DFT results

At the TASK level, Cd3ZnSSe2Te (Amm2) shows a conduction-band effective mass of 0.17 m0.
According to SevenNet-0 (machine-learned potential), the (001) surface of NiVO4 (C2/m) (6.0 Å film) has a surface energy per unit area of 0.34 J/m2.
According to HSE06, the (100) surface of Fe2CoNi3 (Cmmm) (3.5 Å film) (remark: doubtful) has an electron work function of 4.13 eV.
At the PBEsol level, the (100) SnHgTl2Te4 surface (I-42m) (16.8 Å film) shows an ionization potential of 4.97 eV.
According to LDA, a sheet of Ta2S has a calculated occupied-unoccupied gap of 0.000 eV.
According to PET-OMat-S (machine-learned potential), Zn4InPbSi2As8 (Amm2) has an atomic volume of 24.4 Å^3/atom.
According to HSE06, the (010) LaCa5N4 surface (C2/m) (7.2 Å film) has an electronic density of states near the Fermi level (within about 0.2 eV) of 0.235 states/eV per atom.
According to HSE06, Co2La2GeSi (P4mm) (remark: doubtful: it relaxed to a cell whose proportions differ from the given one's by over 8%) has an electronic density of states near the Fermi level (within about 0.4 eV) of 0.304 states/eV per atom, a degree of spin polarisation around EF of -2.57 % and a maximum site-projected spin moment of 1.924 Bohr magnetons.
At the AM05 level, a Pd atom occupying a Rh lattice site (PdRh) in RhK4O5 (I4) (1 in 4) (remark: doubtful: the moment doesn't fit the electron count, so bands are partly filled on this k-mesh) shows a total magnetic moment per cell of 10.7 Bohr magnetons and a maximum site-projected spin moment of 1.292 Bohr magnetons.
At the LDA level, a neutral Sc vacancy defect (VSc) (next to 2 Sc, 2 Si and 10 Zn) in Zn3Sc2Si (Fmmm) (36-atom cell, from the pure elements) (remark: doubtful: it includes the strain energy of another functional's geometry) shows a defect formation enthalpy ΔHf of 3.04 eV.
At the HSE06 level, the (100) surface of RbCrCl3 (C2/c) (12.0 Å film) (remark: not the ground state) shows a surface energy per unit area of 0.10 J/m2.
At the PBEsol level, PbGe2Si5 (Fmm2) shows an absorption edge at α = 10 μm⁻¹ of 1.559 eV, a reflectivity at 589 nm of 49.27 %, a n at 589 nm of 5.194, an extinction coefficient k at 589 nm of 1.609, a n at 193 nm of 0.767 and an extinction coefficient k at 193 nm of 2.403.